Formula	Symmetry	Case	Method	Cell volume per atom [Å³/atom]
TiRhNi2	I4/mmm	at 4.5 GPa	r2SCAN-L	12